First-principles data

crystal; symmetry; case; functional; CQ(⁹¹Zr) [MHz]; asymmetry parameter η; spin-up minus spin-down electron count in the atom's Voronoi cell [electrons]; d-orbital spin population in the atom's PAW sphere [electrons]
monoclinic ZrO2; P21/c; Ge on Zr's site next to Ge on Zr's site, charge +1, spin 1/2, about Ci symmetry, nucleus: Zr with 7 O at 2.02 to 2.72 Å, 2.72 Å from the atom with the most spin, mean of 2 alike; HSE06; -56.7; 0.44; -0.002; -0.001